## tetragonal Ag2ZnAsS4 [I-42m, no. 121], fixed Cu2ZnAsS4 cell
SG4 results
electronic density of states near the Fermi level (within about 0.2 eV): 0.273 states/eV per atom

## monoclinic Lu3H3I2ClBr3 [Cm, no. 8]
PET-OMat-S+D3(BJ) (machine-learned potential) results
G_Hill: 18.84 GPa
Young's modulus E in the Hill approximation: 46.52 GPa
Hill-averaged Poisson ratio: 0.235

## monoclinic NaSr2LaTe4 [P2/m, no. 10]
HSE06 results
mean distance between the tellurium site and the 6 closest atoms: 3.299 Å

## trigonal ScKTe2 [P-3m1, no. 164]
PET-OMat-S (machine-learned potential) results
volume: 33.3 Å³ per atom